First-principles data

We ran r2SCAN+rVV10 on SnGeTe2 (Pm) and found that its √⟨u²⟩ per Cartesian component for Sn at 298 K is 0.119 Å, its √⟨u²⟩ per Cartesian component for Ge at 298 K is 0.133 Å and its √⟨u²⟩ per Cartesian component for Te at 298 K is 0.115 Å.